Simulation summary

According to PET-MAD-S 1.6 (machine-learned potential), trigonal MgZn₂S₂Se in P3m1 (at p = 2 GPa) has a volume of 21.0 Å³ per atom.
At the r2SCAN level, rhombohedral MnGeO₃ in R3c (at p = 5 GPa) (remark: not the ground state) shows a change in volume of -2.290 %.